First-principles data

Calculations on PbSc$_{2}$ZrO$_{6}$ (R32) with r2SCAN (remark: doubtful) yield a mean electron mass of 0.78 m_e.